r2SCAN+rVV10//rev-vdW-DF2 gives the reaction Cu(CH3CH(CH2)CH3)* + H* → Cu* + CH3CH(CH3)CH3* on Al/Cu-terminated θ-CuAl2(101) (remark: this method puts whole depositions too far uphill; a bond is so stretched that an adsorbate may be little more than its pieces) a ΔE<sub>r</sub> (each adsorbed species calculated separately) of -0.19 eV. r2SCAN + Landauer transport predicts that the hcp-Ru (21-31) twin boundary (solute: Si) (occupying Ru lattice sites, 1.07 solutes per nm²) (remark: this method missed its lab check on pure metals' clean boundaries; may not be converged) has an impurity-induced excess boundary resistance (resistance × area) of 0.077 fΩ m², a specific resistance of 0.844 fΩ m², a ⟨R⟩, average electron reflection probability of 56.2 % and a Landauer conductance per unit area of 0.6653 ×10¹⁵ S/m². r2SCAN meta-GGA gives He trapped at a vacancy of Mo in MoN [Pnma] (He next to 6 N and 4 Mo) a q<sub>Bader</sub>(He) of -0.06 e and a helium atomic volume V from Bader partitioning of 4.8 Å³. HSE06 on r2SCAN geometries gives an In atom (bonded to 6 O; 2.51 Å from the defect) at interstitial H (charge -1; as a hydroxyl; nearest metals In at 2.5 Å, In at 2.5 Å, Ga at 2.5 Å, Ga at 2.6 Å and In at 2.6 Å) in a-In-Ga-O (cation ratio In:Ga = 1:2) (remark: such values missed their lab check, which had only other elements; a learned potential made the glass; metals trap two of the electrons, and in HSE06 such forms are almost never as stable as charge +1) a nuclear quadrupole interaction constant C_Q(¹¹⁵In) of 152 MHz. r2SCAN+rVV10 predicts that vanadium incorporated on the molybdenum sublattice in 2H-molybdenum diselenide has a number of unpaired electrons per defect of charge 0 of 1, a number of unpaired electrons per defect of charge -1 of 0.0 and a m<sub>loc</sub>(V), q = 0, PAW-sphere projection of 0.33 μ_B. ωB97M-V/C-PCM//B3LYP-D4 gives the aqueous cleavage of the Si-O bond of Si-OH at a corner of the cage Si4O6, whose other corners bear H (a cluster model of SiO2) by OH⁻ (3 additional explicit water molecules, 1 M etchant, associative mechanism, second alternative to the lowest pathway found) (remark: this method missed its lab check) an effective activation Gibbs energy at 25 °C (maximum rise above the lowest preceding minimum, reactants included) of 64.6 kJ mol⁻¹. RPBE//rev-vdW-DF2 predicts that CH<sub>3</sub>CHCH<sub>2</sub>(a) → CH<sub>3</sub>CHCH(a) + H(a) on RuAl(110)-Al/Ru has a transition-state energy relative to the adsorbed reactant of 0.27 eV and an energy of the activated complex relative to the reactant in the gas phase of -0.19 eV. ωB97M-V/C-PCM//B3LYP-D4 predicts that the reaction HCl + Sc(OH)<sub>2</sub>(NHScF(OH)(H<sub>2</sub>O))(H<sub>2</sub>O) → Sc(OH)<sub>2</sub>(NH<sub>2</sub>)(H<sub>2</sub>O) + ScFCl(OH)(H<sub>2</sub>O) in water (un-ionized molecules at 1 M in pure water, without explicit solvation) (remark: checked against only a few measurements) has a Gibbs free energy of reaction at 25 °C of -107.0 kJ mol⁻¹. rev-vdW-DF2//r2SCAN+rVV10 predicts that the etch step *TaF2 + *F → TaF3(g) (the Ta is an adatom, and takes F from the terrace) on Ta(110) with 0.8 F/nm² on the terrace (1.23 nm² surface cell) (remark: not checked against measurements; a structure isn't fully relaxed) has a reaction energy to the separated products of 4.02 eV, an E<sub>des</sub>(product) of 3.27 eV and an energy cost of releasing the gaseous product from its lowest adsorbed form found of 3.47 eV. r2SCAN ΔSCF gives nickel at an interstitial site in 4H-silicon carbide (4H polytype, charge 0, atom: Si with 4 C at 1.86 to 1.97 Å and 1 Ni at 2.26 Å, 2.3 Å from the defect) (remark: such values missed their lab check; the frozen core may make Si's shifts 10 to 20% too large) a Si 2p binding energy shift with respect to the corresponding site in the pristine bulk of 0.10 eV, a ΔE<sub>B</sub>(Si 2p) relative to the perfect-crystal Si site average of 0.08 eV, an initial-state contribution to the Si 2p core-level shift relative to the same site in the perfect crystal of 0.18 eV and a core-hole screening component of the silicon 2p XPS chemical shift vs. the same crystallographic site in the defect-free crystal of -0.08 eV. transition-state theory on r2SCAN+rVV10 gives the reaction Si-H + NH3 → Si-NH2 + H2 of one molecule with one Si-H bond in silicon-rich hydrogenated amorphous silicon nitride (SiN:H) with 13% H (modelled as Si52N56H16) (at one 1.48 Å bond picked as typical, with the attacked Si bonded to H at 1.48, N at 1.75, N at 1.77 and Si at 2.41 Å, and the leaving H to 1 Si) (remark: not checked against measurements; the glass is a bond-switching model; other bonds change too; may be several orders of magnitude too high; includes the molecule's move from another atom, where it may react more easily; no tunnelling or back reaction) a log10 of the rate constant in s⁻¹ from the pre-reaction complex at 25 °C of -18.8. r2SCAN meta-GGA predicts that an O atom (neighbours Ga at 1.79 Å (which has 4 O), Zn at 1.99 Å (5 O), In at 2.17 Å (6 O); 3.92 Å from the defect) at an O vacancy (charge 0; the missing O was bonded to 2 In, 1 Ga and 1 Zn; nearest metals In at 1.7 Å, Ga at 1.8 Å, Zn at 2.2 Å, In at 2.4 Å and In at 3.4 Å) in amorphous indium gallium zinc oxide with an atomic ratio of In:Ga:Zn = 3:2:1 (remark: not checked against measurements; a learned potential made the glass; with the core hole its sign may differ) has an O 1s binding energy shift without final-state effects, relative to the O average in the defect-free film of -0.39 eV and an initial-state oxygen 1s core-electron binding energy minus that of the same atom without the defect of -0.61 eV. r2SCAN meta-GGA predicts that O-vacancy defect in an a-In-Ge-O film composition of In:Ge = 5:1 (atomic) (site average, E<sub>F</sub> at the conduction-band edge, referenced to ½O<sub>2</sub>) (remark: a learned potential made the glass; not checked against measurements; some of its traps are shallow in r2SCAN, and may ionise in a larger cell; at some sites another trap is over 1 eV lower) has an energy required to form the defect in charge state 0 of 3.24 eV. optB86b-vdW on r2SCAN geometries predicts that scandium incorporated on the nickel sublattice in nickel monosilicide [Pnma] (rich limits from the elemental reference phases or the onset of spontaneous vacancy formation, neglecting secondary compound phases) (remark: not checked against measurements) has a heat of solution of bulk scandium at the Ni-rich limit of 1.88 eV and a heat of solution of bulk scandium at the Si-rich limit of 0.90 eV. r2SCAN meta-GGA predicts that Zn2SnO4 (P4122) with Ta on 12.5% of the Zn sites (3.1×10²¹ cm⁻³) (periodic array of neutral dopants, site beside 6 O, at the undoped r2SCAN lattice, site symmetry 1, no spin-orbit coupling) (remark: not checked against measurements; its carriers are neither clearly free nor bound) has a total magnetic moment per dopant of 0.87 μ_B, an on-site magnetic moment of tantalum of 0.59 μ_B and a magnetization on the sites adjacent to Ta of 0.04 μ_B. HSE06 hybrid DFT gives a complex of nitrogen incorporated on the oxygen sublattice and hafnium incorporated on the yttrium sublattice in C-type yttria (charge +1, spin 1/2, on the Y site with 6 O at a mean 2.28 Å, about C1 symmetry, nucleus: O with 1 Hf at 2.11 Å and 3 Y at 2.36 to 2.38 Å, 2.77 Å from the atom with the most spin) a p contribution to the site's PAW-sphere spin magnetisation of 0.042 electrons. r2SCAN ΔSCF predicts that a complex of hydrogen at an interstitial site and molybdenum incorporated on the tungsten sublattice in 2H-tungsten disulfide (2H polytype, at the measured lattice, charge +1, atom: S with 2 W at 2.39 to 2.40 Å and 1 Mo at 2.40 Å, 2.4 Å from the defect) (remark: such values missed their lab check, which had only other elements) has a S 2p binding energy shift with respect to the pristine bulk of 0.45 eV, an initial-state contribution to the S 2p core-level shift relative to the perfect crystal of 0.50 eV and a final-state contribution to the S 2p core-level shift relative to the perfect crystal of -0.05 eV. r2SCAN meta-GGA gives Si on Al's site next to Sr on La's site in rhombohedral LaAlO3 [R-3c] (charge 0) (remark: such values missed their lab check) an O 1s BE shift vs. defect-free bulk in the initial-state approximation (single atom 3.1 Å from the defect centre, higher-valued of 2 environments at this distance) of 0.34 eV, a mean O 1s BE shift vs. defect-free bulk in the initial-state approximation (2 atoms 3.2 Å from the defect centre, lower-valued of 2 groups at this distance) of -0.08 eV, an O 1s BE shift vs. defect-free bulk in the initial-state approximation (single atom 3.2 Å from the defect centre, higher-valued of 2 environments at this distance) of 0.35 eV, an initial-state chemical shift of the oxygen 1s binding energy for one atom 3.3 Å from the centre of the defect, referenced to the perfect lattice of -0.03 eV, an initial-state chemical shift of the oxygen 1s binding energy for one atom 4.0 Å from the centre of the defect, referenced to the perfect lattice of -0.21 eV and an initial-state chemical shift of the oxygen 1s binding energy for one atom 4.2 Å from the centre of the defect, referenced to the perfect lattice of -0.12 eV. r2SCAN meta-GGA predicts that an extra O atom in amorphous TiB2 (mean over cells, without zero-point energy) (remark: not checked against measurements; the glass itself settled at a saddle, which makes this unsure; an unconverged hop may be higher; a lower path may have been missed; for H in metallic glasses such barriers are mostly above the measured ones; a learned potential made the glass) has a permeation activation energy (per atom, referenced to gas-phase triplet O<sub>2</sub>) of -0.26 eV. ωB97M-V/SMD//B3LYP-D4 predicts that TS3 for H<sub>3</sub>PO<sub>4</sub>-assisted Si–N hydrolysis of SiF<sub>3</sub>-NHSiF<sub>3</sub> (Si3N4 cluster model) in water (3 further explicit waters, etchant at 1 mol/L, associative path; at this point: 2 H transfers) has a Wiberg index of the scissile Si–N bond to the leaving group of 0.56, a q<sub>IAO</sub>(central Si) of 1.91 e and an IAO-derived partial atomic charge on the N being displaced of -1.18 e. r2SCAN meta-GGA predicts that cleavage along a (100) plane doped with As at Mo sites in molybdenum [Im-3m] (As coverage 2.52 atoms nm⁻² or 1 per 4 primitive 1×1 cells, no net cell charge, cleavage through a 1.58 Å interlayer gap) (remark: r2SCAN probably overstates the clean faces' magnetism) has a largest local moment μ<sub>max</sub> for a cleavage gap opened by 2.2 Å without relaxation of 0.64 μ_B and a maximum local magnetic moment at large rigid separation of 0.68 μ_B. r2SCAN+rVV10 predicts that the etch step (*Si)2(*SiH)CH + H2O2(g) → (*Si)(*SiH)CH(OH) + *Si(OH) (H2O2 breaking the C-Si back bond; C in place of the reacting Si atom) on Si(100)-2×1 with the dangling bond of every dimer atom saturated by one H (1.18 nm² surface cell) (remark: its k-points omit Γ, so the gap may be too wide) has a slab valence band maximum (VBM) including surface states, relative to vacuum, before reaction of -5.20 eV, a LUMO level of the slab before the etch step (E<sub>vac</sub> = 0) of -3.55 eV, an E<sub>HOMO</sub> of the reacted slab (E<sub>vac</sub> = 0, any gas product removed) of -5.00 eV and a position of the slab's lowest empty electronic level after the step and loss of any gaseous product (vacuum level set to zero) of -3.16 eV. DD-RSH-CAM gives W on In's site in InAl3As4 [P-43m] (an ordered alloy) a ZPL (h⁺ capture at q = 0) of 1.27 eV, a structural relaxation energy after a defect of charge 0 captures a hole of 0.19 eV, an average phonon energy for hole capture in charge state 0 of 31 meV, a lower bound on the electron–phonon coupling strength (Huang–Rhys S) for hole capture at defect charge 0 of 6.1, a classical barrier for nonradiative hole capture in charge state 0 of 1.55 eV and a PL peak position for radiative hole capture by the 0 charge state of 1.08 eV. RPBE on r2SCAN+rVV10 geometries predicts that a wurtzite-phase Al<sub>0.67</sub>Sc<sub>0.33</sub>N(0001) layer between two platinum (111) contacts held at the same potential (8 cation planes, zigzag-chain ordering, coherently strained fcc Pt, abrupt single-domain, Ti-substituted first electrode plane at the top interface, P away from the top interface) (remark: the same calculation in HSE06 missed its lab check; an electrode reconstructed) has an electron barrier Φ<sub>e</sub> at the interface with negative bound polarization charge of 0.49 eV, a conduction-band offset from the electrode Fermi level (P toward the interface) of 2.05 eV, a hole SBH at the interface on the tail side of the polarization vector of 2.59 eV and a Φ<sub>p</sub> (P pointing toward the interface) of 1.02 eV.